| formula | space group | system | theory | result | experimental value |
|---|---|---|---|---|---|
| ferroelectric NbLiO₃ | R3c | initialized in the R3c phase | HSE06@PBE | calculated E_g 5.46 eV | optical gap = 3.8 eV (optical absorption) |
| Ga₇N₂P₅ | R3m | under biaxial strain of +1.5% in the (0001) plane, other dimensions fixed | DFT (LDA) | strain-induced change in total energy 5.521 meV per atom; avg. in-plane stress (+ = tension) 3.296 GPa | - |